crystal	system	method	remark	relative stacking energy (AbA BcA set to zero) [meV per unit cell]	interlayer separation measured between the facing planes of atoms [Å]	electrostatic potential of the top vacuum region relative to the bottom one [mV]
bilayer of PtSSe (Se-Pt-S from the bottom) on H-MoTe2 with its upper layer shifted 5/6 of the cell's long diagonal from AbA AbC stacking	sites lettered from the bottom, anions in capitals, strained to a common lattice, AbA BcA is at 1/3	r2SCAN+rVV10	not checked against measurements	55.65	3.767	-798.9